{"formula": "La-In-Ga-Al compound La2InGa3Al4", "sg": "Amm2, No. 38", "case": "+1.6% uniaxial strain along [001]", "xc": "r2SCAN", "theoretical band gap [eV]": 0.00}
{"formula": "Tl2GeS", "sg": "I-42d, No. 122", "xc": "HISS", "theoretical band gap [eV]": 0.00}
{"formula": "Cr-Mo-Ru compound CrMo3Ru2", "sg": "R-3m, No. 166", "case": "-1.2% biaxial strain in the (11-20) plane", "xc": "TM", "theoretical band gap [eV]": 0.00}
{"formula": "tetragonal CaWO4", "case": "+2% uniaxial strain along [001], other dimensions held", "xc": "RS-DDH", "theoretical band gap [eV]": 6.77}